HfZr₂S₃Se₃ in Cm, No. 8, freestanding sheet, 1 monolayer by r2SCAN+D3(BJ) -> formation energy -1.64 eV/atom
Cu2CdSnS3Se in Cm, neutral Se vacancy, 32-atom cell by r²SCAN -> mean outward displacement of first-shell atoms from the defect site 0.075 Å, largest displacement of a host atom 0.525 Å
Zr2Ta2WC5 in Cm, neutral Zr vacancy (site 2 of 2), 30-atom cell, from the pure elements by r²SCAN -> energy of formation 5.94 eV
Ni2InSn in Pmm2, neutral Ni-on-Sn antisite (site 2 of 3), 24-atom cell by r²SCAN -> mean outward displacement of first-shell atoms from the defect site -0.061 Å, largest displacement of a host atom 0.081 Å
WMo₂S₅Te in Cm, No. 8 by vdW-DF-cx -> harmonic average of the effective mass of holes over crystal directions 0.845 m0
Y₂Sc₂In₂O in I4/mmm, No. 139, W at the Sc position, 25% W-doped by PBEsol (remark: doubtful: the average over energy may be far from the value at the Fermi level itself, and can even change the other way) -> density of states N(E) averaged over approximately EF ± 0.4 eV 0.631 states/eV per atom
SiS₂ (silicon disulfide), thin (010)-oriented layer, film thickness ~12 Å by HISS -> calculated smallest direct gap 4.088 eV
LiLuSeS in P1, No. 1 by HISS -> compression modulus 51 GPa
Zr₅Ru₄Cu in P4/mmm, No. 123, (101) facet, 12.6 Å thin film by r2SCAN+SOC (remark: doubtful: it includes the strain energy of another functional's geometry) -> surface energy 2.55 J/m²
NbWGe₂Si₂ in C2/m, No. 12, (100) facet, 12.2 Å thin film by optB88-vdW -> work function 4.40 eV
Pm2O3 in P-3m1, neutral O vacancy (6-fold site), 30-atom cell, O-rich by PBEsol -> energy of formation 6.26 eV
AcOH in F4̄3m, No. 216, (110) facet, 10.3 Å thin film by MACE-MPA-0 (machine-learned potential) -> surface energy 0.57 J/m²
Zn₂In₃ in P4/mbm, No. 127 by PET-OMat-S (machine-learned potential) -> elastic stiffness c44 0.36 GPa, ν (Hill average) 0.473
B2 VRu, Zr at the vanadium position, 1 in every 16 substituted by r²SCAN -> energy of substitution -0.16 eV
Pd₂NiF₈ in C2/m, No. 12 by MACE-MPA-0 (machine-learned potential) (remark: not the ground state; without LO-TO splitting) -> highest-frequency Γ mode without LO–TO splitting 544 cm-1
Pd5Cu4 in I4/mmm, (110) surface, 11.4 Å film by r²SCAN -> average nearest-neighbor distance 2.612 Å, separation of the film's two opposite outermost atomic planes 9.527 Å, minimum distance between any two atoms 2.568 Å
Zr₃NiCu₂Al₃ in P6̄2m, No. 189, (101̄0) facet, 22.5 Å thin film by PBEsol -> work function 3.48 eV
Hf₂Ge in I4/mcm, No. 140 by PET-OMAD-S (machine-learned potential) -> average volume per atom 18.8 Å^3/atom
Mg₃ZnSi₂O₈ in P3̄m1, No. 164, Ga at the Si position, 1 in every 6 substituted by r²SCAN -> unit-cell parameter a 5.919 Å, c lattice constant 4.828 Å, average bond length at the dopant site (4 nearest neighbors) 1.852 Å, volumetric strain based on volume per atom 0.648 %
Ir₃Ni in P6̄m2, No. 187, (112̄0) facet, 5.4 Å thin film by BLYP (remark: doubtful: it includes the strain energy of another functional's geometry) -> surface energy 2.54 J/m²
Ga3P2As in P3m1, Si substituting for Ga (site 4 of 6), 1 in 18 by r2SCAN+D3(BJ) -> energy of substitution 1.72 eV
Cu4SnSiSe2Te4 in Cm by PET-OMAD-S (machine-learned potential) -> Voigt–Reuss–Hill shear modulus 20.12 GPa, E_VRH 54.10 GPa, highest Gamma-point phonon wavenumber of the calculated cell 340.0 cm-1, alloy formation enthalpy from the Cmc21 parent compounds Cu₂SiSeTe₂ and Cu₂SnSeTe₂ 1.750 meV atom⁻¹, ν (Hill average) 0.345, aggregate compressional wave velocity VP 3.784 km/s
LaAt₃, I at the At position (2-fold site) in a sheet, 1 in every 24 substituted by HISS -> E_vac − E_VBM 6.37 eV
Fe₂CoGe in F4̄3m, No. 216, Zr at the Co position, 1 in every 8 substituted by OFR2 (remark: doubtful: it includes the strain energy of another functional's geometry) -> energy of substitution 1.08 eV
Pt7Ag2 in P-31m, (0001) surface, 6.9 Å film by EAM (force field) -> surface energy 2.55 J/m²
Fe₄Pd₄Ni in I4/mmm, No. 139, (001) facet, 5.4 Å thin film by EAM (force field) -> surface energy 1.72 J/m²
RuSi4P4 in P1, Sn substituting for Si (site 2 of 4), 1 in 16 by PET-OMat-S+D3(BJ) (machine-learned potential) -> energy of substitution 0.91 eV
MgScS₂ in R3̄m, No. 166, (112̄0) facet, 10.8 Å thin film by mBEEF -> density of states N(E) averaged over approximately EF ± 0.2 eV 0.632 states/eV per atom
Y₄N₂Te₃ in C2/m, No. 12, (010) facet, 6.1 Å thin film by PBEsol -> electron affinity 3.49 eV
Rb₃NiO₂ in P4₁2₁2, No. 92, neutral missing Rb atom (12-fold site), 24-site supercell by r²SCAN -> mean outward displacement of first-shell atoms from the defect site 0.194 Å, largest displacement of a host atom 0.510 Å
ScNi₂Cu₄ in I4/mmm, No. 139, (101) facet, 11.2 Å thin film by PBEsol -> density of states N(E) averaged over approximately EF ± 0.2 eV 0.637 states/eV per atom
Ti₃AlC in R3̄m, No. 166, Cl at the C position, 1 in every 7 substituted by r²SCAN -> density of states N(E) averaged over approximately EF ± 0.4 eV 0.806 states/eV per atom